ωB97M-V with measured sublimation enthalpies run on reaction Rh(hfac)(CO)2(g) + 4 H2(g) → Rh(s) + 3/2 CF3CHO(g) + 5/2 CO(g) + 3/2 CH4(g) + 3/2 HF(g), hfac: hexafluoroacetylacetonate (remark: this method missed its lab check) finished: ΔHr at 298 K = -1.28 eV
ωB97M-V with measured sublimation enthalpies run on reaction Ru(cod)(CO)3(g) + 8 NH3(g) → Ru(s) + 8 HCN(g) + 3 CO(g) + 14 H2(g), cod: 1,5-cyclooctadiene (remark: this method missed its lab check) finished: ΔHr at 298 K = 15.84 eV
ωB97M(2) with measured sublimation enthalpies run on the reaction MoBr4(g) + N2H4(g) → Mo(s) + N2(g) + 4 HBr(g) (remark: the same calculation in ωB97M-V missed its lab check) finished: ΔHr at 298 K = -0.79 eV
ωB97M(2) with measured sublimation enthalpies and rev-vdW-DF2's formation energy of the solid run on reaction 3 Mo(CO)6(g) + 1/3 Si3H8(g) → Mo3Si(s) + 18 CO(g) + 4/3 H2(g) (remark: the same calculation in ωB97M-V missed its lab check) finished: ΔHr at 298 K = 7.59 eV
CCSD(T) with measured sublimation enthalpies and rev-vdW-DF2's formation energy of the solid run on reaction Ti(C6H6)2(g) + 3 Al(CH3)3(g) + 9/2 H2(g) → Al3Ti(s) + 2 C6H6(g) + 9 CH4(g) finished: ΔHr at 298 K = -6.66 eV
ωB97M(2) with measured sublimation enthalpies run on the reaction IrCl(CO)3(g) + HCOOH(g) → Ir(s) + CO2(g) + 3 CO(g) + 1/2 H2(g) + HCl(g) (remark: the same calculation in ωB97M-V missed its lab check) finished: ΔHr at 298 K = 1.65 eV
ωB97M(2) with measured sublimation enthalpies and rev-vdW-DF2's formation energy of the solid run on gas-to-solid reaction forming one NiSi2(s) from Ni(CH2CHCH2)2(g) and 6 SiH2I2(g), with 4 SiHI3(g), 2 CH3CHCH2(g) and 3 H2(g) as by-products (remark: the same calculation in ωB97M-V missed its lab check) finished: ΔHr at 298 K = -1.93 eV
ωB97M(2) with measured sublimation enthalpies and rev-vdW-DF2's formation energy of the solid run on reaction Ti(N(CH3)2)3Cp(g) + 2 SiH4(g) → TiSi2(s) + 3 CH3NCH2(g) + 5/2 C2H4(g) + 3 H2(g) (remark: the same calculation in ωB97M-V missed its lab check) finished: ΔHr at 298 K = 3.32 eV
CCSD(T) with measured sublimation enthalpies and rev-vdW-DF2's formation energy of the solid run on the reaction IrH(PF3)4(g) + 5/2 [AlI3]2(g) + 13 H2(g) → IrAl(s) + 4 AlF3(g) + 4 PH3(g) + 15 HI(g) finished: ΔHr at 298 K = 7.16 eV
ωB97M-V with measured sublimation enthalpies and rev-vdW-DF2's formation energy of the solid run on the reaction 3 Rh(acac)(CO)2(g) + 8 SiH3Cl(g) → Rh3Si4(s) + 3 CH3CCH(g) + 4 SiCl2(g) + 3 CH2CO(g) + 6 CO(g) + 21/2 H2(g) + 3 H2O(g), acac: acetylacetonate (remark: this method missed its lab check) finished: ΔHr at 298 K = 8.90 eV
ωB97M-V with measured sublimation enthalpies and rev-vdW-DF2's formation energy of the solid run on reaction Co(CO)3(NO)(g) + SiHCl3(g) + 7/2 H2(g) → CoSi(s) + 3 CO(g) + 3 HCl(g) + NH3(g) + H2O(g) (remark: this method missed its lab check) finished: ΔHr at 298 K = -2.44 eV